DFT results

| Formula | Symmetry | System | Theory | Remark | Result |
|---|---|---|---|---|---|
| B$_{5}$AlN$_{4}$As$_{2}$ | R3 | - | GGA-PBEsol | - | formation energy -0.46 eV atom⁻¹ |
| C$_{6}$H$_{10}$N$_{2}$O$_{4}$ | Ibam | at 2 GPa | DD-r²SCANH | - | calculated E$_{g}$ 3.49 eV |
| FeIr$_{6}$Al | P4/mmm | 120° spin-spiral state | GGA-PBEsol | doubtful | relative energy ΔE (FM start = 0) -15.80 meV per Fe atom |
| Fe$_{6}$InGe | P4/mmm | using the Fe$_{6}$AlGe cell parameters | GGA-PBEsol | - | calculated E$_{g}$ 0.00 eV |
| Li2TlAsS4 | I-42m | - | HSE06 hybrid DFT | - | lattice parameter a 6.613 Å; length of lattice vector c 8.341 Å; mass per unit volume 3.837 g/cm3; mean nearest-neighbour (NN) spacing 2.386 Å; minimum first-shell coordination distance d$_{min}$ of Tl 3.158 Å; largest Tl–ligand distance in the first coordination shell 3.421 Å |
| C$_{4}$H$_{10}$N$_{2}$O$_{2}$ | Pnma | biaxially strained by +0.8% in the (100) plane | HSE06+D3 | - | largest O–ligand distance in the first coordination shell 1.262 Å; strain perpendicular to the (100) plane -0.695 % |
| Hf3Pt2NiSi3 | P3m1 | - | PET-OMat-S (machine-learned potential) | - | volume 18.0 A^3/atom |
| WNbPt2 | Cmmm | - | GGA-PBEsol | - | polycrystalline transverse sound velocity 2.835 km/s; θ$_{D}$ from the mean sound velocity 378.1 K |
| Pt$_{2}$Sn$_{3}$ | P2$_{1}$/m | - | HSE06 hybrid DFT | - | calculated E$_{g}$ 0.00 eV |
| CoAlSi | Pnma | - | optPBE-vdW | - | density of states N(E) averaged over approximately E$_{F}$ ± 0.4 eV 0.462 states/eV per atom |
| CsRbLi$_{2}$Cd$_{2}$Te$_{4}$ | C222 | - | HSE06 hybrid DFT | - | polycrystalline transverse sound velocity 1.460 km/s; θ$_{D}$ from the mean sound velocity 149.6 K |
| Cd$_{2}$Zn$_{3}$Se$_{5}$ | I-4m2 | biaxially strained by +3.6% in the (001) plane | r2SCAN meta-GGA | - | conduction-band effective mass 0.11 m₀ |